compound, system, method, remark, "initial-state C 1s core-level binding-energy shift relative to the perfect crystal (single atom 2.9 Å from the defect center, highest value among 3 inequivalent sites at that distance) [eV]", initial-state Si 2p core-level binding energy shift relative to the pristine crystal for an atom 3.5 Å from the defect center [eV], Si 2p binding-energy shift from the defect-free crystal in the initial-state approximation (average of 2 atoms 3.9 Å from the defect center) [eV], initial-state Si 2p core-level binding energy shift relative to the pristine crystal for an atom 4.5 Å from the defect center [eV], Si 2p binding-energy shift from the defect-free crystal in the initial-state approximation (average of 2 atoms 4.7 Å from the defect center) [eV]
4H-SiC, "defect pair of a vanadium-for-Si substitution and a F interstitial defect, 4H, q = 0, Si site (4 × C at 1.89–1.90 Å)", r²SCAN, such values missed their lab check, 0.06, 0.00, 0.15, -0.19, -0.24